First-principles data

| Compound | Symmetry | Case | experimental value | Theory | Remark | Result |
|---|---|---|---|---|---|---|
| VTa3Nb2C6 | P3m1, trigonal | - | - | MACE-MPA-0 (machine-learned potential) | - | softest optical mode frequency at q = 0 (negative if unstable) 78.98 1/cm |
| InGaAl3Sb5 | R3m, rhombohedral | - | - | r2SCAN | - | me* 0.07 mₑ |
| FeMnPt3Ni4 | Imm2 | - | - | HSE06 | - | magnetization M 1.33 μ_B/atom |
| InB4NP4 | R3m, rhombohedral | - | - | PET-MAD-S 1.6 (machine-learned potential) | - | compression modulus 154 GPa |
| δ-Pd2Al3 | P-3m1 | - | - | HSE06 | without LO-TO splitting | ω_max(Γ) 334 1/cm |
| GaAl2As2Sb | Imm2 | - | - | PET-OMAD-S (machine-learned potential) | - | atomic volume 24.7 A^3/atom |
| Ag3TaSSe3 | R3m | -2.25% biaxial strain in the (0001) plane, other dimensions held | - | PBEsol | - | softest optical mode frequency at q = 0 (negative if unstable) 39.32 1/cm; ⟨ε∞⟩ 5.867; polarization-averaged long-wavelength refractive index 2.422 |
| SnGe5Si2 | Cmm2, orthorhombic | biaxially strained by +1.5% in the (001) plane | - | PBEsol | - | density of electronic states g(E) within roughly 0.2 eV on either side of the Fermi level 0.037 states/eV per atom; elastic strain energy 3.900 meV/atom; avg. in-plane stress (+ = tension) 1.737 GPa |
| CaRhSn3 | I4mm, tetragonal | - | - | PET-OMAD-S (machine-learned potential) | - | GH 7.41 GPa; Young's modulus (Voigt–Reuss–Hill average) 21.47 GPa; elastic stiffness c11 72.90 GPa; elastic stiffness c12 61.97 GPa; elastic stiffness c13 67.27 GPa; elastic stiffness c33 91.00 GPa |
| GaAl4P2N3 | C2 | - | - | HISS+SOC | - | computed electronic band gap 2.68 eV |
| δ′-NbN | P63/mmc, hexagonal | - | - | r2SCAN | - | ρ0λ along c 20.02 10⁻¹⁶ Ω m² |
| MoMnAl | I4mm, tetragonal | - | - | WC | - | density of electronic states g(E) within roughly 0.2 eV on either side of the Fermi level 0.468 states/eV per atom; ⟨vF⟩ 3.415 10⁵ m/s |
| Mg2IrCu3 | R-3m, rhombohedral | - | - | LDA | - | E_f -0.21 eV atom⁻¹ |
| Pt3Si | Pm-3m, cubic | - | - | MACE-MPA-0 (machine-learned potential) | - | atomic volume 14.8 A^3/atom |
| Lu2IrNi3 | R-3m, rhombohedral | - | - | LDA | - | density of electronic states g(E) within roughly 0.2 eV on either side of the Fermi level 0.927 states/eV per atom |
| Sn2Ge3SiN8 | R3m, rhombohedral | -1.5% uniaxial deformation along [0001] | - | HSE06 | - | computed min. direct gap 2.942 eV |
| RhAgCu2 | Pmm2, orthorhombic | - | - | r2SCAN+SOC | - | E_f 0.18 eV atom⁻¹ |
| W3Se2Te4 | P3m1, trigonal | - | - | optB88-vdW | doubtful: the gap is so narrow that the bands may be crossed or inverted | computed electronic band gap 0.04 eV |
| rhombohedral BaTiO3 | - | at a pressure of 10 GPa | BaTiO3 (P4mm) at ambient pressure: shear modulus = 37 GPa (298 K), Young's modulus = 110 GPa, Poisson's ratio = 0.3 (ceramic, approximate value), longitudinal speed of sound = 5.65 km/s (density 5.5 g/cm3), transverse speed of sound = 2.9 km/s | PBEsol | - | GH 134.9 GPa; Young's modulus (Voigt–Reuss–Hill average) 337.0 GPa; polycrystalline Poisson's ratio ν (Hill average) 0.249; polycrystalline P-wave velocity 7.881 km s⁻¹; S-wave velocity of the polycrystalline material 4.558 km s⁻¹; ΘD (elastic) 659.3 K |
| zinc-blende GaAs | F-43m | +2.4% uniaxial strain along [111] | unstrained GaAs (sphalerite, F-43m): band gap = 1.42 eV (298 K) | PBEsol | - | computed electronic band gap 0.22 eV |
| Ti3B4 | Immm, orthorhombic | - | - | PBEsol | - | E_f -1.00 eV atom⁻¹ |
| Al4SnSiTe2 | I-4 | - | - | r2SCAN | doubtful | ⟨ε∞⟩ 10.54; polarization-averaged long-wavelength refractive index 3.247 |
| V2B3 | Cmcm, orthorhombic | - | - | PBEsol | without LO-TO splitting | ω_max(Γ) 943 1/cm |
| TiRu3C | Pm-3m, cubic | - | - | HSE06 | - | density of electronic states g(E) within roughly 0.2 eV on either side of the Fermi level 0.180 states/eV per atom; GH 200.3 GPa; Young's modulus (Voigt–Reuss–Hill average) 494.0 GPa; elastic stiffness c11 649.3 GPa; elastic stiffness c12 138.2 GPa; elastic stiffness c44 170.1 GPa |
| Hf2CoPdGe2 | P3m1, trigonal | - | - | PBEsol | - | density of electronic states g(E) within roughly 0.2 eV on either side of the Fermi level 0.483 states/eV per atom; GH 66.41 GPa; Young's modulus (Voigt–Reuss–Hill average) 175.5 GPa; elastic stiffness c11 261.7 GPa; elastic stiffness c12 160.7 GPa; elastic stiffness c13 108.2 GPa |
| NaAlS2 | R3m, rhombohedral | - | - | PBEsol | doubtful | directional harmonic mean hole mass ⟨1/mh*⟩⁻¹ 0.768 mₑ |
| Mg2Pd3Sb | P-3m1, trigonal | - | - | r2SCAN | - | crystallographic density Dx 8.178 g/cm3; avg. NN distance rNN 2.746 Å; lattice parameter along the a axis 4.544 Å; lattice constant c 5.561 Å; average nearest-neighbor distance at the 8-coordinate Sb site 2.786 Å |
| MgZn5Te6 | Pmm2, orthorhombic | - | - | r2SCAN | - | atomic volume 29.4 A^3/atom |
| Cd2Hg5Te7 | R3m, rhombohedral | - | - | r2SCAN | without LO-TO splitting | ω_max(Γ) 149 1/cm |
| In4NAs3 | Pmm2, orthorhombic | - | - | rMS-RPBEl | - | atomic volume 25.3 A^3/atom |
| NiCuAs | F-43m, cubic | - | - | r2SCAN+rVV10 | - | atomic volume 13.8 A^3/atom |
| Cs6OSe2 | P-3m1 | on the lattice of Cs6OPo2 | - | PBEsol | without LO-TO splitting | ω_max(Γ) 211 1/cm |